PET-OMAD-S (machine-learned potential) gives GaAl3N4 (Amm2) (-1.5% biaxial strain in the (001) plane) an energy relative to the unstrained cell of 4.206 meV/atom and a mean in-plane stress, positive in tension of -4.267 GPa.
GFN1-xTB (tight binding) predicts that Ni3Si (Pm-3m) (+2% uniaxial strain along [110], other dimensions held) has an energy relative to the unstrained cell of 2.061 meV/atom and a uniaxial stress, positive in tension of 1.372 GPa.
PET-OMat-S+D3(BJ) (machine-learned potential) gives coesite (SiO2) (C2/c) (+1% biaxial strain in the (010) plane) an energy relative to the unstrained cell of 1.794 meV/atom and a mean in-plane stress, positive in tension of 2.417 GPa.
optB88-vdW predicts that Li2TeIBr5 (Cm) (+2% uniaxial strain along [100]) has an energy relative to the unstrained cell of 1.172 meV/atom and a uniaxial stress, positive in tension of 0.629 GPa.
r²SCAN+rVV10 predicts that trigonal GST-147 (under uniaxial strain of +1.5% in the [11-20] direction) has an energy relative to the unstrained cell of 1.341 meV/atom and a uniaxial stress, positive in tension of 0.903 GPa.
optPBE-vdW gives ferroelectric orthorhombic hafnium oxide (ε = +1% along [100], all other strain components zero) an energy relative to the unstrained cell of 1.060 meV/atom and a uniaxial stress, positive in tension of 3.349 GPa.
AM05 gives Sr2Ge (Fm-3m) (-1% uniaxial strain along [111]) an energy relative to the unstrained cell of 0.368 meV/atom and a uniaxial stress, positive in tension of -0.320 GPa.
PET-OMat-S (machine-learned potential) predicts that PtMn3 (Pm-3m, No. 221) ((110) in-plane biaxial strain of +3%, no out-of-plane cell relaxation) has an energy relative to the unstrained cell of 29.21 meV/atom and a mean in-plane stress, positive in tension of 9.666 GPa.
DFT-r2SCAN predicts that AgGaCl3Br (P1) (-1% uniaxial strain along [100]) has an energy relative to the unstrained cell of 0.028 meV/atom and a uniaxial stress, positive in tension of -0.037 GPa.
PET-OMAD-S (machine-learned potential) predicts that cubic diamond (carbon) (applied [110]–[001] shear of +3%) has an energy relative to the unstrained cell of 8.415 meV/atom and a shear stress of 16.42 GPa.
DFT-PBEsol predicts that HgCdMg2Se4 (Pm, No. 6) ((100) in-plane biaxial strain of +1.5%, no out-of-plane cell relaxation) has an energy relative to the unstrained cell of 2.738 meV/atom and a mean in-plane stress, positive in tension of 1.011 GPa.
TM predicts that InZnAsSe (R3m, No. 160) (ε_biax = +1% in the (0001) plane) has an energy relative to the unstrained cell of 1.374 meV/atom and a mean in-plane stress, positive in tension of 1.040 GPa.